DD-RSH-CAM gives interstitial Pd in antimonselite (Sb$_2$Se$_3$) (remark: a lower state may be missing; less sure for a partly filled d or f shell; this method missed its lab check) a trap level E$_t$ − E$_v$ (2+/0) of 0.61 eV, a trap depth E$_c$ − E$_t$ (2+/0) of 0.76 eV, a trap level E$_t$ − E$_v$ (0/2-) of 1.01 eV and a trap depth E$_c$ − E$_t$ (0/2-) of 0.36 eV.

HSE06 on r²SCAN geometries predicts that Sc_Ga at a c-type screw threading dislocation in GaN (No. 186) (Burgers vector [0001], line along [0001], lowest core structure found, one defect per 10.4 Å of line) (remark: the same calculation in r2SCAN missed its lab check in Si) has a dislocation binding energy for a Fermi level 1.36 eV above the valence band maximum, positive if attractive of 0.89 eV and a dislocation binding energy for a Fermi level 3.07 eV above the valence band maximum, positive if attractive of 1.06 eV.

rev-vdW-DF2 predicts that Cu(C$_2$H$_5$) adsorbed on Al/Cu-terminated θ-CuAl$_2$(101) has a shortest Cu–Al bond length between adsorbate and surface of 2.40 Å, a shortest bond from adsorbate Cu to surface Cu of 2.53 Å, a shortest C–Al bond length between adsorbate and surface of 2.07 Å, a d(Cu–C) in the adsorbate of 2.34 Å, a r$_{max}$(C–H), adsorbate-internal bonds of 1.13 Å and a C-C bond length of the adsorbed species of 1.53 Å.

r²SCAN+rVV10//rev-vdW-DF2 predicts that atomic I adsorbed on Al/Rh-terminated RhAl(110) precovered with 6.9 Cl per nm² (1.01 nm² cell) (remark: the same calculation in rev-vdW-DF2 missed its lab check on clean surfaces) has an adsorption energy (negative values indicate binding) of -2.39 eV and an adsorption energy penalty vs. the clean surface (positive = weaker binding) of 0.88 eV.

one-shot HSE06 on r²SCAN+rVV10 orbitals and geometries predicts that a free-standing (100) film of 12 cation layers cut from α-PbO2-type (Pbcn) GeO2 (indexed on a 4.3 × 5.3 × 4.8 Å cell, bare) (remark: not checked against measurements; the k-mesh can miss a band edge) has an ionisation energy (mean of both faces) of 9.65 eV, an electron affinity averaged over both surfaces of 6.11 eV and a calculated band gap (counting any surface states) of 3.54 eV.

r²SCAN gives CuI (F-43m) (in tension along [100], other stresses relaxed) (remark: past the first instability in r2SCAN) a stored elastic energy at 45% elongation of 460.2 meV per atom, a stored elastic energy at 47.5% elongation of 506.8 meV per atom, a stored elastic energy at 50% elongation of 554.6 meV per atom, a stored elastic energy at 52.5% elongation of 603.1 meV per atom, a stored elastic energy at 55% elongation of 652.4 meV per atom and a stored elastic energy at 57.5% elongation of 702.4 meV per atom.

HSE06 ΔSCF gives a Si atom (bonded to 1 F at 1.63 Å, 1 O at 1.65 Å, 1 Si at 2.35 Å and 1 Ge at 2.43 Å; bonded to the added F; 0.3 Å into the Si0.75Ge0.25 from the Si0.75Ge0.25/SiO2 interface at the channel's upper face) at an O vacancy with added 2 F (charge 0; 0.2 Å into the Si0.75Ge0.25 from the Si0.75Ge0.25/SiO2 interface at the channel's upper face) in a stack of HfO$_2$/SiO$_2$/strained-Si$_{0.75}$Ge$_{0.25}$(001) stack (Si in-plane lattice parameter) (remark: atoms' shifts narrowly missed their lab check; one small model of the interface; the alloy is an ordered stand-in; the frozen core made Si's shifts 12% too large in test molecules) a Si 2p XPS chemical shift relative to the average binding energy inside defect-free Si$_{0.75}$Ge$_{0.25}$ of 2.23 eV.

binary-encounter-Bethe (BEB) theory on G0W0 levels//ωB97X-D3(BJ) predicts that gaseous Fe(acac) (name: (acetylacetonato)iron) (remark: not checked against measurements; a ground state's spin is unsure) has a ⟨σ$_{ion}$ v⟩ for Maxwellian electrons at kT_e = 2 eV of 1.2e-15 m³/s, a ⟨σ$_{ion}$ v⟩ for Maxwellian electrons at kT_e = 3 eV of 6.1e-15 m³/s, a ⟨σ$_{ion}$ v⟩ for Maxwellian electrons at kT_e = 5 eV of 3e-14 m³/s and a ⟨σ$_{ion}$ v⟩ for Maxwellian electrons at kT_e = 10 eV of 1.4e-13 m³/s.

r²SCAN on HSE06 geometries predicts that a substitutional Pb impurity at the Hf site in monoclinic HfO$_2$ (No. 14) (charge +1, spin 1/2, about C1 symmetry, nucleus: Hf with 7 O at 2.04 to 2.21 Å, 2.14 Å from the atom with the most spin) (remark: the isotropic part lacks core polarization) has a ¹⁷⁷Hf Fermi contact hyperfine interaction of -16.5 MHz and a ¹⁷⁷Hf dipolar HFC A$_{dip}$ (A∥ = A$_{iso}$ + 2A_dip) of -0.58 MHz.

r²SCAN gives a hydroxyl's H at interstitial H (charge -1; with two electrons trapped on metals) in amorphous Ga$_2$O$_3$ (remark: such values missed their lab check, which had only other elements; a learned potential made the glass; some sites may ionize in a larger cell; most sites include a lasting rearrangement of the glass) an avg. absolute ²H QCC (C_Q, 34 sites) of 0.235 MHz, a min abs(C_Q) for ²H over 34 sites of 0.117 MHz, a largest ²H NMR quadrupolar coupling magnitude C_Q in a set of 34 sites of 0.307 MHz, a site-to-site variation in the absolute ²H quadrupole coupling constant C_Q (1σ, 34 sites) of 0.048 MHz, a ⟨abs(C_Q)⟩ of ²H over 29 sites whose O is bonded to 2 Ga of 0.235 MHz and a ⟨abs(C_Q)⟩ of ²H over 3 sites whose O is bonded to 3 Ga of 0.215 MHz.

optB88-vdW//rev-vdW-DF2 gives the reaction of adsorbed Mo(NH$_3$)I$_2$ to form adsorbed Mo(NH$_2$)(HI)I at the molybdenum/nitrogen-terminated (001) face of beta-phase Mo$_2$N (remark: the same calculation in rev-vdW-DF2 missed its lab check; the barrier may be far too high, as the path may not begin at the reactant's lowest pose; only an estimate, as no saddle converged) an activation barrier relative to the adsorbed reactant of 2.48 eV.

r²SCAN with a full core hole gives an O atom (neighbours Ga at 1.89 Å (which has 4 O), Ga at 1.97 Å (4 O), In at 2.20 Å (5 O); 1.97 Å from the defect) at an O vacancy (charge +2; the missing O was bonded to 1 In and 2 Ga; nearest metals Ga at 2.0 Å, In at 2.0 Å, Ga at 3.0 Å, Ga at 3.1 Å and Ga at 3.5 Å) in amorphous mixed oxide of indium, gallium and zinc in the atomic proportions 2:3:1 (remark: such values missed their lab check; a learned potential made the glass) an E$_{onset}$(with defect) − E$_{onset}$(without defect) for the same atom's O K-edge absorption of -0.32 eV and a shift in the center of gravity of the O K-edge absorption relative to the same atom without the defect of -0.21 eV.